At the r²SCAN level, FrRb2SiF7 (space group #127) shows an n-type DOS effective mass of 0.45 m_0, a conduction band effective density of states N_c at room temperature of 7.6e+18 per cm³, an energy separation to the next conduction band of 1.76 eV, an effective mass of a hole (m*_h) of 1.5 m_0, a density-of-states mass m_d* for holes of 10 m_0 and a valence band effective density of states N_v at room temperature of 8.2e+20 per cm³. At the r2SCAN+rVV10 level, VN3S2Cl2 (space group P-1) shows an n-type DOS effective mass of 6.0 m_0, a conduction band effective density of states N_c at room temperature of 3.7e+20 per cm³, an energy separation to the next conduction band of 0.00 eV, an effective mass of a hole (m*_h) of 4.3 m_0, a density-of-states mass m_d* for holes of 4.3 m_0 and a valence band effective density of states N_v at room temperature of 2.2e+20 per cm³. According to r2SCAN+rVV10, BaAcSbTe (space group #160) has an n-type DOS effective mass of 0.84 m_0, a conduction band effective density of states N_c at room temperature of 1.9e+19 per cm³, an energy separation to the next conduction band of 2.28 eV, an effective mass of a hole (m*_h) of 0.58 m_0, a density-of-states mass m_d* for holes of 0.96 m_0 and a valence band effective density of states N_v at room temperature of 2.4e+19 per cm³. According to r2SCAN+rVV10, C12H13N5O5 (space group #4) has an n-type DOS effective mass of 2.8 m_0, a conduction band effective density of states N_c at room temperature of 1.2e+20 per cm³, an energy separation to the next conduction band of 0.00 eV, an effective mass of a hole (m*_h) of 11 m_0, a density-of-states mass m_d* for holes of 9.6 m_0 and a valence band effective density of states N_v at room temperature of 7.4e+20 per cm³. At the r²SCAN level, Pb2Ir2O7 (space group #227) shows an n-type DOS effective mass of 2.3 m_0, a conduction band effective density of states N_c at room temperature of 8.5e+19 per cm³, an energy separation to the next conduction band of 0.42 eV, an effective mass of a hole (m*_h) of 0.65 m_0, a density-of-states mass m_d* for holes of 2.1 m_0 and a valence band effective density of states N_v at room temperature of 7.9e+19 per cm³. According to r2SCAN+rVV10, C16H12CoN2O4 (space group #9) has an n-type DOS effective mass of 1.3 m_0, a conduction band effective density of states N_c at room temperature of 3.6e+19 per cm³, an energy separation to the next conduction band of the same spin of 0.28 eV, a spin splitting between the conduction band edges of 0.34 eV, an effective mass of a hole (m*_h) of 6.9 m_0 and a density-of-states mass m_d* for holes of 4.7 m_0. According to r²SCAN, Na3AgCl4 (space group #139) has an n-type DOS effective mass of 0.43 m_0, a conduction band effective density of states N_c at room temperature of 7e+18 per cm³, an energy separation to the next conduction band of 2.58 eV, an effective mass of a hole (m*_h) of 0.79 m_0, a density-of-states mass m_d* for holes of 2.5 m_0 and a valence band effective density of states N_v at room temperature of 9.9e+19 per cm³. According to r2SCAN+rVV10, Rb2MnSiS4 (space group Fddd) has an n-type DOS effective mass of 9.5 m_0, a conduction band effective density of states N_c at room temperature of 7.4e+20 per cm³, an energy separation to the next conduction band of the same spin of 0.00 eV, an effective mass of a hole (m*_h) of 9.4 m_0, a density-of-states mass m_d* for holes of 8.5 m_0 and a valence band effective density of states N_v at room temperature of 6.2e+20 per cm³. According to r²SCAN, BaSrBi2O6 (space group #4) has an n-type DOS effective mass of 0.59 m_0, a conduction band effective density of states N_c at room temperature of 1.1e+19 per cm³, an energy separation to the next conduction band of 0.00 eV, an effective mass of a hole (m*_h) of 0.99 m_0, a density-of-states mass m_d* for holes of 3.8 m_0 and a valence band effective density of states N_v at room temperature of 1.9e+20 per cm³. According to r2SCAN+rVV10, zero-dimensional perovskite Cs4PbBr6 (space group #167) has an n-type DOS effective mass of 1.2 m_0, a conduction band effective density of states N_c at room temperature of 3.2e+19 per cm³, an energy separation to the next conduction band of 0.17 eV, an effective mass of a hole (m*_h) of 7.2 m_0, a density-of-states mass m_d* for holes of 9.8 m_0 and a valence band effective density of states N_v at room temperature of 7.7e+20 per cm³. According to r²SCAN, CaCd2O3 (space group #164) has an n-type DOS effective mass of 0.26 m_0, a conduction band effective density of states N_c at room temperature of 3.2e+18 per cm³, an energy separation to the next conduction band of 3.39 eV, an effective mass of a hole (m*_h) of 1.1 m_0, a density-of-states mass m_d* for holes of 2.9 m_0 and a valence band effective density of states N_v at room temperature of 1.3e+20 per cm³. According to r2SCAN+rVV10, K6H4S (space group Cmcm) has an n-type DOS effective mass of 1.6 m_0, a conduction band effective density of states N_c at room temperature of 5.1e+19 per cm³, an energy separation to the next conduction band of 0.00 eV, an effective mass of a hole (m*_h) of 2.2 m_0, a density-of-states mass m_d* for holes of 7.1 m_0 and a valence band effective density of states N_v at room temperature of 4.8e+20 per cm³. According to r2SCAN+rVV10, HgGa2Se2S2 (space group #5) has an n-type DOS effective mass of 0.18 m_0, a conduction band effective density of states N_c at room temperature of 2e+18 per cm³, an energy separation to the next conduction band of 1.61 eV, an effective mass of a hole (m*_h) of 0.63 m_0, a density-of-states mass m_d* for holes of 0.66 m_0 and a valence band effective density of states N_v at room temperature of 1.3e+19 per cm³. At the r²SCAN level, LiSGaF (LiSrGaF6) (space group #163) shows an n-type DOS effective mass of 0.59 m_0, a conduction band effective density of states N_c at room temperature of 1.1e+19 per cm³, an energy separation to the next conduction band of 1.16 eV, an effective mass of a hole (m*_h) of 21 m_0, a density-of-states mass m_d* for holes of 36 m_0 and a valence band effective density of states N_v at room temperature of 5.4e+21 per cm³. According to r2SCAN+rVV10, RbPmTe4 (space group #125) has an n-type DOS effective mass of 2.3 m_0, a conduction band effective density of states N_c at room temperature of 8.7e+19 per cm³, an energy separation to the next conduction band of 0.20 eV, an effective mass of a hole (m*_h) of 0.40 m_0, a density-of-states mass m_d* for holes of 0.88 m_0 and a valence band effective density of states N_v at room temperature of 2.1e+19 per cm³. At the r2SCAN+U level, RbAg2FeV2O8 (space group #147) shows an n-type DOS effective mass of 7.2 m_0, a conduction band effective density of states N_c at room temperature of 4.8e+20 per cm³, an energy separation to the next conduction band of the same spin of 0.05 eV, an effective mass of a hole (m*_h) of 4.5 m_0, a density-of-states mass m_d* for holes of 6.6 m_0 and a valence band effective density of states N_v at room temperature of 4.3e+20 per cm³.